Simulation summary

crystal & space group & theory & density of states within about 0.2 eV of the Fermi level [states/eV per atom] \\
\hline
ordered HfS$_{0.5}$SeTe$_{0.5}$ & P3m1, no. 156 & rVV10 & 0.194 \\